First-principles data

non-crystalline SiO2 with 4.1 surface OH groups per square nanometer, reaction [C6H5O]* + MoCl5 → Cl* + [C6H5O]MoCl4 at a full inhibitor layer of phenol (bound by phenol + OH* → C6H5O* + H2O; 4.1 per nm²), 1.45 nm² cell
functional: r²SCAN+rVV10
remark: one patch of a glass that a learned potential made; the slab has a lower form
partial charge of the reacting Si atom at the transition state from Bader analysis: 3.27 e
partial charge of the reacting O atom at the transition state from Bader analysis: -1.17 e
partial charge of the reacting Mo atom at the transition state from Bader analysis: 2.11 e
partial charge of the reacting Cl atom at the transition state from Bader analysis: -0.65 e